Calculated properties

Crystal  Symmetry  Functional  Magnetisation [T]  Spin polarisation at Fermi level [%]
Co15 Mn2 Sc2  R3̄m  r²SCAN  1.55  -50